With DFT-PBEsol, we obtain for trigonal RuPt<sub>3</sub>Ni<sub>2</sub> in P3m1, no. 156 (at the lattice parameters of RuCo<sub>3</sub>Ni<sub>2</sub>) a density of states within about 0.2 eV of the Fermi level of 1.298 states/eV per atom, a spin polarisation near the Fermi level of -29.17 % and a largest spin moment on one atom of 0.520 μB.
With DFT (r2SCAN), we obtain for orthorhombic Cu<sub>2</sub>ZnSnS<sub>2</sub>Te<sub>2</sub> in Fmm2, no. 42 (external pressure of 2 GPa) a lattice constant a of 7.990 Å, a lattice constant b of 8.156 Å, a lattice constant c of 11.44 Å, a density of 5.620 g/cm³, a mean distance to the nearest neighbour of 2.392 Å and a shortest distance from Zn to its first shell of neighbours of 2.364 Å.
With mBEEF, we obtain for trigonal Zr<sub>4</sub>V<sub>2</sub>CN<sub>5</sub> in P3m1, no. 156 a density of states within about 0.4 eV of the Fermi level of 0.437 states/eV per atom.
Calculations on Cs4Au2SbP in Amm2 with DFT (r2SCAN) (remark: without LO-TO splitting) yield a highest zone-center phonon frequency of 300 cm-1.